{"formula": "orthorhombic SrCoPd", "sg": "Pnma", "xc": "r2SCAN meta-GGA", "computed VBM–CBM gap [eV]": 0.00}
{"formula": "Sn6Ge", "sg": "P-1", "xc": "r2SCAN meta-GGA", "mean atomic volume [Å³/atom]": 33.4}
{"formula": "LiHfMnH6", "sg": "F-43m", "case": "(111) surface, no spin", "xc": "r2SCAN meta-GGA", "remark": "may be polar", "surface energy σ [J/m2]": 1.40}
{"formula": "orthorhombic RhSbSe3", "sg": "Pnma", "xc": "vdW-DF3-opt2", "enthalpy of formation [eV per atom]": -0.36}
{"formula": "Sc3InN4", "sg": "P63/mmc", "xc": "r2SCAN meta-GGA", "enthalpy of formation [eV per atom]": -1.53}
{"formula": "monoclinic silver gallium sulfide", "sg": "P2/m", "case": "(11-1) surface plane", "xc": "r2SCAN meta-GGA", "remark": "perhaps lowered by a distortion", "surface energy σ [J/m2]": 0.32}
{"formula": "cubic Li3Nd3Sb4", "sg": "I-43d", "xc": "r2SCAN+rVV10", "crystallographic density Dx [g/cc]": 6.50, "signed distance to the hull of all other phases (positive above) [meV atom⁻¹]": 220}
{"formula": "YMnTe3", "sg": "Cmcm", "xc": "HSE06+D3", "computed VBM–CBM gap [eV]": 0.00}
{"formula": "Cu2RhO2F", "sg": "P21/m", "xc": "r2SCAN meta-GGA", "crystallographic density Dx [g/cc]": 6.34, "signed distance to the hull of all other phases (positive above) [meV atom⁻¹]": 54, "cohesive energy [eV per atom]": 4.24}
{"formula": "Ti7Ge", "sg": "C2/m", "xc": "r2SCAN meta-GGA", "remark": "the magnetic order is undecided", "maximum local magnetic moment [μ_B]": 0.56, "saturation magnetization [T]": 0.00, "absolute DOS spin polarization at EF [%]": 0.00}
{"formula": "BaCu2O3", "sg": "I41/amd", "xc": "r2SCAN meta-GGA", "maximum local magnetic moment [μ_B]": 0.56, "saturation magnetization [T]": 0.00, "energy change from FM to the most stable non-FM ordering [meV per magnetic atom]": -52}
{"formula": "hexagonal ZrTiVMn3", "sg": "P6_3mc", "xc": "DFT-LDA", "crystallographic density Dx [g/cc]": 7.48, "density of states at the Fermi level [per eV per atom]": 1.24}
{"formula": "rock-salt palladium hydride", "xc": "the relaxation of a second structure type (r2SCAN+rVV10)", "computed zinc-blende (ZB) band gap given by the functional [eV]": 0.00}
{"formula": "PbGe2O6", "sg": "P-31m", "xc": "r2SCAN meta-GGA", "magnetic moment [μB/atom]": 0.00}
{"formula": "orthorhombic Ba3YN3", "sg": "Pnma", "xc": "r2SCAN meta-GGA", "mean atomic volume [Å³/atom]": 23.0}
{"formula": "ε-iron oxyhydroxide", "xc": "r2SCAN+U", "largest altermagnetic band splitting [eV]": 0.42, "average altermagnetic (AM) splitting of opposite-spin bands [eV]": 0.085, "altermagnetic (AM) stabilisation energy ΔE = min(E_non-AM) − min(EAM) [meV per magnetic atom]": 37.7}
{"formula": "monoclinic ArSe2", "sg": "P2", "xc": "r2SCAN+rVV10", "computed VBM–CBM gap [eV]": 2.11}
{"formula": "monoclinic Co3Sn2Si6", "sg": "C2/m", "case": "spin polarisation off", "xc": "r2SCAN meta-GGA", "mean atomic volume [Å³/atom]": 15.4}
{"formula": "tetragonal SrLa2ZnO5", "sg": "P4/mmm", "xc": "r2SCAN meta-GGA", "crystallographic density Dx [g/cc]": 5.89, "signed distance to the hull of all other phases (positive above) [meV atom⁻¹]": 300, "cohesive energy [eV per atom]": 5.59}
{"formula": "monoclinic AgNiSbXeF11", "sg": "C2/c", "xc": "r2SCAN meta-GGA", "bulk modulus B0 [GPa]": 20}
{"formula": "hexagonal KFe2Ge3O8(OH)3", "sg": "P6_3/m", "case": "(11-22) surface plane", "xc": "r2SCAN+U", "surface energy σ [J/m2]": 1.01}
{"formula": "orthorhombic Y3FeO6", "sg": "Cmc2_1", "xc": "r2SCAN+U", "remark": "not an altermagnet", "degree of spin polarisation of a current flowing in the best direction [%]": 0.00, "largest altermagnetic band splitting [eV]": 0.00, "average altermagnetic (AM) splitting of opposite-spin bands [eV]": 0.000}
{"formula": "rock-salt lithium chloride", "xc": "HSE06 hybrid DFT", "computed smallest direct band-gap energy Eg,dir [eV]": 7.90, "experimental value": "band gap = 9.5 eV (NaCl structure, approximate value)"}
{"formula": "orthorhombic OsNbO4", "sg": "Pnc2", "xc": "r2SCAN meta-GGA", "crystallographic density Dx [g/cc]": 8.80, "cohesive energy [eV per atom]": 6.33}
{"formula": "monoclinic C5H4", "sg": "P2_1/m", "xc": "r2SCAN+rVV10", "magnetic moment [μB/atom]": 0.00}
{"formula": "cubic cadmium indium sulfide", "xc": "DD-r2SCANH with spin-orbit coupling", "DD-r²SCANH Eg(min. direct) − Eg(fundamental) [eV]": 0.12}
{"formula": "Cs2NiFeO4", "sg": "P-1", "xc": "r2SCAN+U", "mean atomic volume [Å³/atom]": 18.1}
{"formula": "Hf4Zr3N", "sg": "P6322", "xc": "DFT (PBEsol)", "crystallographic density Dx [g/cc]": 10.56, "density of states at the Fermi level [per eV per atom]": 0.72}
{"formula": "TaMn2Fe6", "sg": "R-3", "case": "(11-23) surface", "xc": "r2SCAN meta-GGA", "surface energy σ [J/m2]": 2.21}
{"formula": "AgAlO2", "sg": "I-4m2", "xc": "r2SCAN meta-GGA", "crystallographic density Dx [g/cc]": 5.09, "signed distance to the hull of all other phases (positive above) [meV atom⁻¹]": 141, "cohesive energy [eV per atom]": 5.08}
{"formula": "tetragonal Co4Ni7PtH", "sg": "P4/mmm", "xc": "r2SCAN meta-GGA", "computed VBM–CBM gap [eV]": 0.00}
{"formula": "tetragonal TaOsC", "sg": "P4/nmm", "case": "(110) surface plane", "xc": "r2SCAN meta-GGA", "work function Φ [eV]": 4.29}